MnFe7 (I4/mmm) by r²SCAN -> electronic DOS in a window of about ±0.2 eV centered on the Fermi energy 0.389 states/eV per atom, spin polarisation in the vicinity of the Fermi level -4.90 %, maximum site-projected spin moment 2.546 μB
SrMg2Au2Pb2 (R-3m) by HSE -> electronic DOS in a window of about ±0.2 eV centered on the Fermi energy 0.237 states/eV per atom
Mn2Fe5Pd (Imm2) by HISS (remark: not the ground state; doubtful: the run may have ended in a false, metastable or unconverged electronic or spin state) -> electronic DOS in a window of about ±0.2 eV centered on the Fermi energy 0.362 states/eV per atom, spin polarisation in the vicinity of the Fermi level -43.81 %, maximum site-projected spin moment 3.219 μB
CuAuSn (I4/mmm), +2.4% [100] uniaxial strain by MS1 -> electronic DOS in a window of about ±0.2 eV centered on the Fermi energy 0.295 states/eV per atom
Co3Sn2Sb (P4/mmm) by rSCAN (remark: doubtful) -> electronic DOS in a window of about ±0.2 eV centered on the Fermi energy 0.373 states/eV per atom
Ni7Ga3 (C2/m) by r²SCAN -> electronic DOS in a window of about ±0.2 eV centered on the Fermi energy 0.714 states/eV per atom
Mn5Pt (P-62m), on the lattice of Mn5Ni by optB88-vdW -> electronic DOS in a window of about ±0.2 eV centered on the Fermi energy 1.190 states/eV per atom
α-Ti3Au (Pm-3m) by WC -> electronic DOS in a window of about ±0.2 eV centered on the Fermi energy 1.638 states/eV per atom, Fermi velocity averaged over the Fermi surface 1.833 10⁵ m/s
Zr3W2 (I4/mmm), -0.8% [001] uniaxial strain by HSE -> electronic DOS in a window of about ±0.2 eV centered on the Fermi energy 0.903 states/eV per atom, E(ε) − E(0) 0.466 meV/atom, σ (uniaxial, tension positive) -0.625 GPa
Fe7Pb (I4/mmm) by LDA -> electronic DOS in a window of about ±0.2 eV centered on the Fermi energy 0.802 states/eV per atom, spin polarisation in the vicinity of the Fermi level -15.41 %, maximum site-projected spin moment 2.489 μB
MnP-type MoAs by r2SCAN+rVV10 -> electronic DOS in a window of about ±0.2 eV centered on the Fermi energy 0.528 states/eV per atom
PtLi8 (I4/mmm), -1.2% biaxial strain in the (001) plane by GGA-PBEsol -> electronic DOS in a window of about ±0.2 eV centered on the Fermi energy 0.398 states/eV per atom, E(ε) − E(0) 0.636 meV/atom, mean in-plane stress (negative in compression) -0.232 GPa
Hf2ZrCo (Cmc21), -2.4% uniaxial strain along [100] by HSE -> electronic DOS in a window of about ±0.2 eV centered on the Fermi energy 0.735 states/eV per atom, E(ε) − E(0) 6.375 meV/atom, σ (uniaxial, tension positive) -4.568 GPa
Ta3PdPt2 (P4/mmm) by rVV10 -> electronic DOS in a window of about ±0.2 eV centered on the Fermi energy 0.652 states/eV per atom
Hg2Cd2S2TeSe (P4/mmm) by r2SCAN+D3(BJ) -> electronic DOS in a window of about ±0.2 eV centered on the Fermi energy 0.262 states/eV per atom
LiRu2P (Cmcm) by LDA -> electronic DOS in a window of about ±0.2 eV centered on the Fermi energy 0.382 states/eV per atom
Pd2B (Pnnm), at 4 GPa by WC -> electronic DOS in a window of about ±0.2 eV centered on the Fermi energy 0.275 states/eV per atom
Y6In2O (Fm-3m) by LAK -> electronic DOS in a window of about ±0.2 eV centered on the Fermi energy 1.017 states/eV per atom
Ba2MgCd4Al3 (P-4m2) by rev-vdW-DF2 -> electronic DOS in a window of about ±0.2 eV centered on the Fermi energy 0.581 states/eV per atom
VNbCo6 (P-6m2) by HISS -> electronic DOS in a window of about ±0.2 eV centered on the Fermi energy 0.355 states/eV per atom
PtRhNiAl3 (P4mm), +1.2% [110] uniaxial strain by HISS+SOC -> electronic DOS in a window of about ±0.2 eV centered on the Fermi energy 0.227 states/eV per atom, E(ε) − E(0) 1.410 meV/atom, σ (uniaxial, tension positive) 2.905 GPa
TaPd (P4/nmm), +2% uniaxial strain along [100] by LAK -> electronic DOS in a window of about ±0.2 eV centered on the Fermi energy 0.480 states/eV per atom, Fermi velocity averaged over the Fermi surface 4.853 10⁵ m/s
Cu2GeS3 (Imm2) by r2SCAN-L -> electronic DOS in a window of about ±0.2 eV centered on the Fermi energy 0.078 states/eV per atom
MgLaCu2Sb2 (P-3m1) by PBEsol+SOC -> electronic DOS in a window of about ±0.2 eV centered on the Fermi energy 0.360 states/eV per atom